Simulation summary

- gaseous TaMe, name: methyltantalum: PBE0-D3(BJ)//ωB97X-D3(BJ) (remark: the singlet is spin-contaminated, so the true gap is probably about twice this) electronic energy of the singlet relative to the triplet 0.24 eV
- CH3C(CH)O* → CH3C(C)O* + H* on Rh(111): rev-vdW-DF2 C-H distance in the transition state (breaking bond) 1.59 Å, magnitude of the transition state's imaginary frequency (rigid slab) 807 cm-1, net Bader charge on the adsorbate in the transition state -0.51 e, zero-point correction to the forward barrier -0.16 eV
- an O vacancy with added 2 H near the interface of amorphous HfO2 on amorphous In3GaZn2O8, 0.5 Å into the amorphous In3GaZn2O8 from interface 2: HISS (remark: one site in one model; the defect moves or rebonds away from this site; a lower structure may be missing; not checked against measurements) binding energy (positive if bound) relative to 2 free H atoms (charge +2 before and after) 4.54 eV, binding energy (positive if bound) relative to 2 free H atoms (Fermi level at the CBM of amorphous In3GaZn2O8) 4.54 eV
- cubic CeO2, interstitial titanium: r2SCAN with HSE06 band edges (remark: a lower state may be missing; a further charge may be stable) highest stable charge 4 e, lowest stable charge 2 e
- (10-10)-oriented AlN with a clean surface, etch step *NH2 + *NH → *N + NH3(g) (NH3 forming from NH2 and a neighbouring NH; once the site has reacted with 3 HF), 0.93 nm² cell: ωB97M-V//r2SCAN+rVV10 (remark: not checked against measurements; the initial surface may have a lower form) activation barrier 3.28 eV, reverse barrier (from the adsorbed products) 0.47 eV
- wurtzite GaN (P63mc), Cr on Ga's site, net spin 2 μB at charge +1 and 3 μB at charge 0: HSE06 (remark: such values missed their lab check) relaxation energy (charge +1, from the geometry of charge 0) 0.76 eV, Huang Rhys factor (charge +1, from the geometry of charge 0) 12, effective phonon energy (charge +1, along the +1/0 configuration coordinate) 57 meV, relaxation energy (charge 0, from the geometry of charge +1) 0.78 eV, Huang Rhys factor (charge 0, from the geometry of charge +1) 13, effective phonon energy (charge 0, along the +1/0 configuration coordinate) 54 meV
- clean Mo(110) surface, reaction [C4H9S]* + MoCl5 → Cl* + [C4H9S]MoCl4* at a full inhibitor layer of butanethiol (bound by BuSH → C4H9S* + ½ H2; 5.9 per nm²), less one molecule per cell,, 1.54 nm² cell: optB88-vdW//r2SCAN+rVV10 (remark: not checked against measurements; other bonds change too; the separated products may be too high) reaction energy (from the separated reactants to the separated products) 0.87 eV
- an O dangling bond (backed by one Si) with added CH3 near the interface of SiO2 on Si(001), 4.0 Å into the amorphous SiO2 from interface 1: r2SCAN (remark: one site in one model; shallow levels aren't counted; a lower structure may be missing) stable charge across the gap of Si 0.00 e